Simulation summary

[DD-PBE0 on HSE06 geometries] BN (F-43m), Cu on B's site, charge +1, spin 3/2, about Td symmetry, nucleus: B with 4 N at 1.55 to 1.57 Å, 4.44 Å from the atom with the most spin, mean of 12 alike: isotropic ¹¹B hyperfine coupling constant = -0.68 MHz, ¹¹B anisotropic hyperfine constant b (A∥ = a + 2b) = 0.28 MHz, CQ(¹¹B) = -0.14 MHz, site spin magnetisation (Voronoi-cell integration) = -0.002 electrons